Formula  Space group  System  Functional  Result
Pd₂PtLa₂  No. 71  (010) surface plane, 13.3 Å film  DFT (LDA)  work function 3.81 eV
Ca2VMnO7  Cm  neutral O vacancy (site 2 of 5), 33-atom cell  DFT-HSE06  mean outward shift of the defect site's first shell of neighbours 0.694 Å; largest shift of a host atom 0.856 Å